DFT results

- CaMgIrSn in Cmc2₁, Ir-193 Moessbauer spectrometry: r²SCAN iridium quadrupole splitting Δ 3.48 mm/s, iridium electric field gradient (V_zz) 22.6 ×10²¹ V/m², iridium electric field gradient (EFG) asymmetry parameter 0.02
- C15H15N5O2 in P-1: r2SCAN+rVV10 shifted to the HSE06 gap direct-transition absorption coefficient α(589 nm) 5.7 per μm
- RbLi₂Ga₂(BO₃)₃ in P2/c, at 600 K: r²SCAN four-phonon scattering as a percentage of all scattering of heat-carrying phonons 17, percentage of κ_lat carried by phonon coherences 39
- BaPt₂Al₅ in Immm: r²SCAN platinum electric field gradient (V_zz) 3.02 ×10²¹ V/m², platinum electric field gradient (EFG) asymmetry parameter 0.15
- PuOsB₄ in Cmmm: r²SCAN osmium electric field gradient (V_zz) -6.11 ×10²¹ V/m², osmium electric field gradient (EFG) asymmetry parameter 0.85, magnitude of the Os quadrupole coupling constant 127 MHz, highest ν_NQR(Os) 70.8 MHz
- Rb₂NaCrI₆ in C2/m: r2SCAN+U+rVV10 n-type DOS effective mass 4.0 m_e, 300 K effective density of conduction-band states N_C 2e+20 cm^-3, gap to the next-higher conduction band in the same spin channel 0.19 eV, hole eff. mass 1.4 m_e, hole density-of-states effective mass 2.7 m_e, effective density of states in the valence band at 300 K 1.1e+20 cm^-3
- SrAuGe in P6̄m2: r²SCAN gold electric field gradient (V_zz) 37.5 ×10²¹ V/m², gold electric field gradient (EFG) asymmetry parameter 0.00
- wurtz-stannite Cu₂HgSiSe₄, neutral Si vacancy, Si-rich: r²SCAN (remark: ends as Cu on Si's site beside a vacancy of Cu) total moment difference (final − initial) 0.0 Bohr magnetons
- α-quartz SiO2 in P3221, Al on Si's site next to C on O's site: HSE06 (remark: Al_Si–C_O(-3) is lower with its parts further apart; Al_Si–C_O(-3) may not be converged) total magnetic moment in charge state -3 0 Bohr magnetons
- CoTaTe₂ in P2₁/c: r2SCAN+SOC m_orb(Co) for M ∥ [1 0 −0.70] 0.081 Bohr magnetons, m_orb(Ta) for M ∥ [1 0 −0.70] -0.005 Bohr magnetons
- YOF in Pbca: r²SCAN m*_pol (electron) 6.8 m_e
- Yb3TaO6 in C2/m: r²SCAN mean atoms-in-molecules (AIM) basin volume for Yb 14.1 Å³, mean atoms-in-molecules (AIM) basin volume for Ta 9.0 Å³, mean atoms-in-molecules (AIM) basin volume for O 13.6 Å³
- MoN/AlN(101̄0) stack: r²SCAN γ_int 1.37 J/m²
- ZnNiP₄O₁₂ in C2/c, at 600 K: r2SCAN+U lattice thermal conductivity κ_L in the a direction 1.4 W/m·K, κ_L along b 1.7 W/m·K, c-axis phonon thermal conductivity k_ph 1.4 W/m·K
- C₂H₆KN₄O₄P in Fdd2: r2SCAN+rVV10 √⟨u²⟩ per Cartesian component for K at 298 K 0.149 angstrom, √⟨u²⟩ per Cartesian component for C at 298 K 0.116 angstrom, √⟨u²⟩ per Cartesian component for P at 298 K 0.111 angstrom, √⟨u²⟩ per Cartesian component for O at 298 K 0.138 angstrom, √⟨u²⟩ per Cartesian component for N at 298 K 0.136 angstrom, √⟨u²⟩ per Cartesian component for H at 298 K 0.178 angstrom
- Mg3IrAl3Ge2 in P-62m: r²SCAN magnitude of the Ir quadrupole coupling constant 185 MHz, highest ν_NQR(Ir) 92.3 MHz
- Ag2CdSiSe2S2 in C2: r²SCAN √⟨u_a²⟩ of Ag at 298 K 0.183 angstrom, rms displacement of Ag along the b axis at 298 K 0.228 angstrom, 298 K rms displacement ⟨u_c²⟩^(1/2) of silver atoms 0.215 angstrom, √⟨u_a²⟩ of Cd at 298 K 0.161 angstrom, rms displacement of Cd along the b axis at 298 K 0.141 angstrom, 298 K rms displacement ⟨u_c²⟩^(1/2) of cadmium atoms 0.141 angstrom
- ScNb₃(PO₄)₆ in R3, at 300 K: r²SCAN lattice thermal conductivity κ_L in the a direction 2.0 W/m·K, κ_L along b 2.0 W/m·K, c-axis phonon thermal conductivity k_ph 1.7 W/m·K
- K₃ScOs₂O₉ in P3̄m1, Os-189 Moessbauer spectrometry: r²SCAN Os quadrupole interaction eQV_zz -0.87 mm/s
- La₂IrPd₃Sn₄ in P4̄m2: r²SCAN magnitude of the Ir quadrupole coupling constant 190 MHz, highest ν_NQR(Ir) 94.8 MHz
- Tl₂Ni(SeO₃)₂ in C2/m: r2SCAN+U+rVV10 shifted to the HSE06 gap n_∞ 2.05, ε_inf 4.19, n at 589 nm 2.12, Δn(λ → ∞) 0.128, optical anisotropy Δn (589 nm) 0.132, energy at which direct absorption first reaches 1 per micrometre 2.86 eV
- Zr₂Ir₂Au in P4/mbm: r²SCAN iridium electric field gradient (V_zz) 13.4 ×10²¹ V/m², iridium electric field gradient (EFG) asymmetry parameter 0.24
- Y2Au2Zn in P4/mbm: r²SCAN gold electric field gradient (V_zz) 19.2 ×10²¹ V/m², gold electric field gradient (EFG) asymmetry parameter 0.06, magnitude of the Au quadrupole coupling constant 254 MHz, highest ν_NQR(Au) 127 MHz
- Ca₁₃Rh₂ in P1̄: r²SCAN electron population outside the atomic regions per formula unit 0.50
- Ba₃Zr₂S₇ in I4/mmm: r2SCAN+SOC (remark: The undoped crystal's own electrons and holes change the coefficient by 10 μV/K or more up to 10¹⁸ per cm³ at 600 K and up to 10¹⁹ at 900 K, and the second set's often at heavier doping and lower temperature too. Those values, of which some even have their sign reversed, hang on the gap, and on giving electrons and holes the same relaxation time. r2SCAN usually makes a gap too narrow. HSE06 gives these bands a gap of 1.24 eV) Seebeck coefficient α at 600 K without doping -528 μV K⁻¹, Seebeck coefficient α at 900 K without doping -374 μV K⁻¹
- BaY2S4 in Cmcm: r2SCAN+rVV10 and r2SCAN effective mass of the hole polaron 2.0 m_e
- K3ScCr2S6 in C2/m: r2SCAN+SOC MAE per unit volume 0.0019 MJ/m³, magnetic anisotropy ΔE 0.0015 meV per magnetic atom
- Ag₂HgGeTe₂S₂ in Fmm2: r2SCAN+rVV10 mercury electric field gradient (V_zz) -23.5 ×10²¹ V/m², mercury electric field gradient (EFG) asymmetry parameter 0.54, magnitude of the Hg quadrupole coupling constant 220 MHz, highest ν_NQR(Hg) 115 MHz
- La₆CuAg in I4/mmm: r²SCAN La–Ag nearest-neighbor distance 3.24 angstrom, La–Cu nearest-neighbor distance 3.24 angstrom, nearest-neighbour La–La distance 3.67 angstrom
- K₂Er₂NpSe₆ in C2/m: HSE06 (remark: 4f levels left out) calculated band gap 2.42 eV
- LiSc₃Cl₈ in R3̄m: HSE06 calculated band gap 0.50 eV
- V₃Cr₂Au in P4/mmm: r2SCAN+SOC Cr orbital magnetic moment (spin quantization axis along c) -0.008 Bohr magnetons, μ_orb of Cr (spins ∥ a) -0.008 Bohr magnetons